Calculated properties

- fcc Ar [Fm-3m], at 4 GPa: LDA average electron effective mass 0.44 m_0; vs expt.: Ar (solid, Fm-3m) at ambient pressure: electron mass 0.45 m_e (from Wannier series of methyl iodide impurity, impurity absorption spectra)
- Sm2ZnSi [P4/mmm, #123]: r2SCAN E_f -0.4 eV/atom
- YAgCuZn [F-43m, #216]: PBEsol (remark: without LO-TO splitting) maximum zone-center phonon frequency (no LO-TO splitting) 192 cm-1
- ZrTa2Fe3 [P4/mmm, #123], spins alternating (110) planes: PBEsol mean atomic volume 14 Å³/atom
- CH3F [P21/c, #14]: r2SCAN+D3(BJ) (remark: doubtful) mh* (harmonic average over directions) 2.894 m_0
- FeCo10Ni [Pmm2, #25], at 10 GPa: HSE06 calculated VBM–CBM gap 0.0 eV
- PtHgF6 [R-3, #148]: SevenNet-l3i5+D3(BJ) (machine-learned potential) GH 11.04 GPa, Hill-averaged Young's modulus 30.26 GPa, second-order elastic constant C11 54.65 GPa, second-order elastic constant C12 28.76 GPa, second-order elastic constant C13 33.61 GPa, second-order elastic constant C33 51.13 GPa
- La4PdIrSn8 [Cm, #8]: PET-OMat-S (machine-learned potential) E_f -0.7 eV/atom